crystal; space group; case; functional; remark; result
gas-phase dissociative electron attachment e⁻ + IrCp(PMe3) → IrCp⁻ + PMe3; -; -; B2GP-PLYP-D3(BJ)//ωB97X-D3(BJ); not checked against measurements; thermochemical threshold at 0 K 2.00 eV
removal of a neutral NO fragment from Co(CO)₂(NO)(N₂)⁺ in vacuum to leave Co(CO)₂(N₂)⁺; -; -; ωB97M-V//ωB97X-D3(BJ); "not checked against measurements; spin-contaminated"; 0 K dissociation energy 0.86 eV
interstitial H near the interface of amorphous Al2O3 on amorphous InGaZnO4; -; 0.1 Å into the amorphous Al2O3 from interface 2, bonded to 1 O at charge +1, bonded to 1 Ga at charge -1, Fermi level at the VBM of amorphous InGaZnO4, against H2 molecules; HSE06 hybrid DFT; "one site in one model; its depth differs with its charge; not checked against measurements"; E^f (q = +1) -3.47 eV
a-InGaZnO (In:Ga:Zn = 1:1:2); -; "Zn atom (bonded to 4 O; 3.99 Å from the defect) at interstitial H (charge -1; as a hydroxyl; nearest metals Zn at 2.6 Å, Zn at 2.6 Å, Ga at 2.6 Å, Ga at 2.6 Å and In at 2.9 Å)"; LAK on r²SCAN geometries; "such values missed their lab check; a learned potential made the glass; metals trap two of the electrons, and in HSE06 such forms are almost never as stable as charge +1; includes a lasting rearrangement of the glass"; zinc-67 quadrupolar coupling C_Q 27.6 MHz
underdense amorphous InGaZnO₄ of density 5.53 g/cm³; -; "In atom (with a share of the trapped electrons; neighbours O at 2.17, 2.20, 2.25, 2.31 and 2.39 Å; nearest metal In at 3.14 Å; 1.89 Å from the defect) at an O vacancy (charge 0; the missing O was bonded to 2 In and 1 Zn; nearest metals In at 1.6 Å, In at 1.9 Å, Zn at 3.4 Å, Zn at 3.4 Å and Zn at 3.5 Å)"; HSE06 ΔSCF on r²SCAN geometries; "not checked against measurements; a learned potential made the glass"; In 3d XPS binding energy shift vs. the mean over In atoms in the defect-free film -0.05 eV
β-Ga₂O₃ (C2/m) with 8.33% Hf occupancy of the Ga sublattice (N_Hf = 3.2×10²¹ cm⁻³); -; r2SCAN cell dimensions of the dopant-free crystal, periodic neutral dopants on 6-coordinate sites with O ligands, spin-orbit effects excluded; r2SCAN meta-GGA; not checked against measurements; Fermi level relative to the conduction band minimum 1.759 eV
SiH2(NHtBu)2 adsorbed on Ru(0001), with a quarter layer of O in hcp hollows (2×2); -; non-dissociative adsorption, θ = 0.57 nm⁻²; r²SCAN+rVV10; at best metastable, as a reacted form is lower in r2SCAN+rVV10; "E_def,surf 0.04 eV; adsorbate deformation energy 0.35 eV; interaction energy of the deformed adsorbate and surface -2.31 eV; nonlocal vdW term of the adsorption energy -0.90 eV"
β-Si₃N₄(0001) bearing 6.0 NH₂ groups and 6.0 NH groups per nm²; -; "reaction N-H* + Ru(EtCp)(dmpd) → N-Ru(EtCp)* + Hdmpd (first ligand exchange; dmpd = 2,4-dimethylpentadienyl), in-plane supercell area 1.50 nm²"; r²SCAN+rVV10; -; "ZPE shift of the forward reaction barrier, from the adsorbed state -0.13 eV; ZPE(TS) − ZPE(separated reactants) -0.12 eV; ΔE_ZPE of adsorption, prior to reaction 0.01 eV; ZPE(separated products) − ZPE(separated reactants) -0.02 eV"
Ni single atom + 2 V_S2 (adjacent columns) in free-standing 1H-MoS₂ monolayer; -; -; RPBE on r²SCAN+rVV10 geometries; not checked against measurements; through-sheet diffusion barrier from where the atom lands 1.78 eV
gas-phase reaction Y(acnac)3 → Y(acnac)2 + acnac; -; acnac: 4-methylamino-3-penten-2-onato; PBE0-D3(BJ); "not checked against measurements; the functionals disagree widely"; "bond dissociation enthalpy at 298 K 454.3 kJ/mol; reaction entropy change at 298 K, 1 bar 218 J/(mol K)"
gaseous NbF3; -; name: niobium trifluoride; ωB97M-V//ωB97X-D3(BJ); a ground state's spin is unsure; "energy change on structural relaxation of the cation after vertical ionization -0.46 eV; energy of the optimised anion relative to the vertically formed anion -0.06 eV"
silicon; -; Yᵢ, spin-polarized, total moment 2 μB at charge state +1 and 3 μB at charge state 0; HSE06 hybrid DFT; "the spin is unsure; from an extrapolated curve; such barriers missed their lab check, and real ones can be far lower"; classical barrier for electron capture at charge state +1 (configuration-coordinate diagram) 0.15 eV
amorphous WO3 with 4.1 OH per nm² (a model of tungsten's native oxide); -; reaction RuCpEt(CO)2 → Ru(C5H5)Et(CO)* + CO (RuCpEt(CO)2 = dicarbonyl(cyclopentadienyl)(ethyl)ruthenium), 1.46 nm² cell; r²SCAN+rVV10; "not checked against measurements; may be too low, as electrons probably enter the slab's coarsely sampled conduction band; one patch of a glass that a learned potential made"; "reaction energy from the separated reactants to the adsorbed products 0.81 eV; reaction energy from the separated reactants to the separated products 0.99 eV; energy required to desorb the gaseous product 0.17 eV"
sapphire (alumina); -; In_Al, -1 charge state, S = 1/2, symmetry close to C3; DD-PBE0 on HSE06 geometries; this charge is never the stable one; "total spin population on the Al atoms 0.04 electrons; total spin population on the In atoms 0.41 electrons; total spin population on the O atoms 0.55 electrons"
alpha-quartz SiO2; P3221; Fe migration by the interstitial mechanism, path: the lowest for long-range travel along one line, charge +1; r2SCAN meta-GGA; "the supercell may bias an open shell's anisotropy; not checked against measurements"; "Em(ΔV/V0 = -1.5%, hydrostatic strain) 0.113 eV; Em(ΔV/V0 = +1.5%, hydrostatic strain) 0.138 eV; activation energy for migration under -2% biaxial strain in the (001) plane 0.104 eV; activation energy for migration under +2% biaxial strain in the (001) plane 0.159 eV; migration energy at -1% strain under uniaxial stress along [100], most favorable orientation 0.104 eV; migration energy at +1% strain under uniaxial stress along [100], most favorable orientation 0.139 eV"
gaseous CH3C(CH2)OH; -; 10 Pa mixed with 100 Pa of N₂; unimolecular rate theory on CCSD(T)//PBE0-D3(BJ); "the same calculation in ωB97M-V missed its lab check on main-group rates; faster routes may be missing"; "lg(k_upper / s⁻¹) at 100 °C, one-step unimolecular decomposition, sum over channels -32.3; lg(k_upper / s⁻¹) at 200 °C, one-step unimolecular decomposition, sum over channels -22.0; lg(k_upper / s⁻¹) at 300 °C, one-step unimolecular decomposition, sum over channels -15.2; lg(k_upper / s⁻¹) at 400 °C, one-step unimolecular decomposition, sum over channels -10.4; conservative (lower-bound) decomposition temperature, total one-step unimolecular rate of 0.01 s⁻¹ 695 °C"
β-gallium oxide; -; Brᵢ, at the lowest point of the migration energy curve; HSE06 hybrid DFT; not checked against measurements; "relaxation volume in charge state +1 with the Fermi level at the valence band maximum 23.4 Å3; ΔV_rel (q = +1, EF = EC) 30.8 Å3"
unpassivated, adsorbate-free Si(001) surface, 2×1; -; "reaction SnCl2(g) → SnCl2* (addition to dangling bonds; the Sn atom bridges the two sites) at the two atoms of one dimer (bare Ge and bare Ge), in-plane supercell area 2.36 nm²"; r²SCAN+rVV10; -; change in zero-point energy from the separated reactants to the product 0.03 eV
the reaction W((CH3)3CN)* → W* + (CH3)3CN* on Si-terminated tetragonal WSi2(112); -; -; RPBE//rev-vdW-DF2; this method puts whole depositions too far uphill; reaction energy E_rxn, non-interacting separate adsorbates 1.71 eV
Co(0001) with 1.2 Br per nm² on its terrace; -; etch step *CoBr + *Br → CoBr2(g) (the Co is an adatom, and takes Br from the terrace), 0.84 nm² cell; transition-state theory on rev-vdW-DF2//r²SCAN+rVV10; "not checked against measurements; a higher saddle may lie on the way; the products lie above the transition state; the saddle may be that of another motion"; "log10(k/s⁻¹) for barrier crossing at 25 °C 11.5; log10(k/s⁻¹) for barrier crossing at 250 °C 12.1"
OH-terminated MgO(111) (initial bridging hydroxyl density 13.1 nm⁻²) with 13.1 OH/nm² exchanged for Cl; -; removal of one surface atom as MgCl2(g), 0.92 nm² slab cell; rev-vdW-DF2//r²SCAN+rVV10; "not checked against measurements; a rebuilt layer, which a real surface needn't reach; an upper bound"; removal energy at the easiest site found, with any ligands taken from the surface 2.74 eV
cubic Y2O3; Ia-3; vacancy of O, net spin 0 μB at charge +2 and 1 μB at charge +1; HSE06 hybrid DFT; -; "E(2+/+) - E_VBM 3.05 eV; E_CBM - E(2+/+) 2.61 eV"
a-InGaZnO (In:Ga:Zn = 1:3:2); -; "Ga atom (neighbours O at 1.78, 1.80 and 1.86 Å; nearest metal Ga at 2.97 Å; 1.76 Å from the defect) at an O vacancy (charge +1; the missing O was bonded to 1 In and 3 Ga; nearest metals Ga at 1.6 Å, Ga at 1.8 Å, Ga at 2.3 Å, In at 2.4 Å and Ga at 3.2 Å)"; LAK on r²SCAN geometries; "not checked against measurements; a learned potential made the glass; the isotropic part lacks core polarization; this form is never the stable one in HSE06"; "⁶⁹Ga Fermi-contact hyperfine constant 565 MHz; ⁶⁹Ga principal hyperfine coupling (smallest in magnitude) 511 MHz; intermediate-magnitude ⁶⁹Ga A-tensor principal component 512 MHz; ⁶⁹Ga HFC tensor principal value of greatest magnitude 671 MHz"
TiN(100)-supported Al_2 cluster (bare support); -; lowest-energy geometry found, no chemical reaction with the support; r²SCAN+rVV10; this method missed its lab check; "island binding energy per atom with respect to well-separated adatoms (> 0 if bound) 0.40 eV; energy to remove one atom from the cluster as an isolated adatom 0.80 eV; per-atom energy with the bulk metal as zero 0.49 eV; cluster binding energy per atom with respect to atoms in vacuum (> 0 if bound) 3.25 eV"